Simulation summary

* Si(100)-(2×1) surface with every surface dimer terminated by one H per atom, etch step (*Ge)(*Si)(*SiH)SiF + HF(g) → (*Ge)(*Si)SiF2 + *SiH2 (HF breaking the Si-Si dimer bond; Ge in place of one of the site's Si neighbours), A = 1.18 nm² per surface cell: transition-state theory on rev-vdW-DF2//r2SCAN+rVV10 (remark: r2SCAN+rVV10 missed its lab check on barriers) log10 of the pseudo-first-order rate constant in s⁻¹ per free site, from the gas at 1 Torr and 25 °C -14.3, log10 of the pseudo-first-order rate constant in s⁻¹ per free site, from the gas at 1 Torr and 250 °C -6.8, log10 of the pseudo-first-order rate constant in s⁻¹ per free site, from the gas at 1 Torr and 600 °C -2.7, log10 of the kinetic constant in s⁻¹ for the adsorbed molecule passing over the barrier at 25 °C -9.8, log10 of the kinetic constant in s⁻¹ for the adsorbed molecule passing over the barrier at 250 °C -0.3, log10 of the kinetic constant in s⁻¹ for the adsorbed molecule passing over the barrier at 600 °C 4.8
* SiO2(101) surface (α-cristobalite) bearing 4.9 OH/nm² as single silanols, reaction B-O-H* + HfCl4 → B-O-HfCl3* + HCl (next cycle's ligand exchange; following O-H* + BCl3 → O-BCl2* + HCl and then O-BCl2* + H2O → O-BCl(OH)* + HCl and then O-BCl(OH)* + H2O → O-B(OH)2* + HCl; the grafted B is bonded to one O of the surface), lateral cell area of 1.63 nm²: transition-state theory on HSE06-D3(BJ)//r2SCAN+rVV10 (remark: r2SCAN+rVV10 missed its lab check on barriers; the products lie above the transition state) lg(r/s⁻¹) per free surface site, gas → TS, 1 Torr, 300 °C 4.3, lg(r/s⁻¹) per free surface site, gas → TS, 1 Torr, 400 °C 3.8, log10[k(100 °C)/s⁻¹], starting from the adsorbed state 4.6, log10[k(200 °C)/s⁻¹], starting from the adsorbed state 6.4, log10[k(300 °C)/s⁻¹], starting from the adsorbed state 7.5, log10[k(400 °C)/s⁻¹], starting from the adsorbed state 8.4
* Si(001) surface with a 2×1 surface unit cell and Cl termination, reaction AsH3(g) + Cl* → AsH2* + HCl(g) (exchange with a surface group; the two bonds swap partners) at a surface Ge atom next to Ge, lateral cell area of 2.36 nm²: transition-state theory on r2SCAN+rVV10 (remark: not checked against measurements) lg(r/s⁻¹) per free surface site, gas → TS, 1 Torr, 400 °C -3.1, lg(r/s⁻¹) per free surface site, gas → TS, 1 Torr, 600 °C -1.8, lg(r/s⁻¹) per free surface site, gas → TS, 1 Torr, 800 °C -1.0, lg(r/s⁻¹) per free surface site, gas → TS, 1 Torr, 1000 °C -0.3